Calculated properties

* H₂O* → OH* + H* on acac-precovered Ir(111) (3.1 acac/nm²), 1.61 nm² cell, acac: acetylacetonate: optB88-vdW//rev-vdW-DF2 (remark: the same calculation in rev-vdW-DF2 missed its lab check on clean surfaces' barriers; the layer has a lower arrangement that the search missed; the barrier may be too high, as the path starts above the reactants' lowest state; counts from the reactant's rearranged layer; the top may be too high, as its layer is in a higher form than the reactant's; the search may have missed a lower arrangement of the layer; the clean surface's cell may differ in width) transition-state energy relative to that on the clean surface, both referenced to the gas phase -0.32 eV